Calculated properties

1. zincblende GaP, tantalum replacing gallium (TaGa), charge 0, spin 1, about Td symmetry, nucleus: Ta with 4 P at 2.42 to 2.43 Å, part of the defect and with the most spin: HSE06 (remark: transition-metal guests' couplings missed their lab check; much of the isotropic part may be the PAW potential's error; the PAW potential made test molecules' isotropic parts too large; the orbital term is left out, and may be large; the isotropic part lacks core polarization; in a test radical the isotropic part was over 25% off the all-electron value) tantalum-181 hyperfine A-tensor principal value closest to zero -145 MHz, principal ¹⁸¹Ta HFCC (second largest in magnitude) -145 MHz, tantalum-181 principal hyperfine parameter of greatest magnitude -145 MHz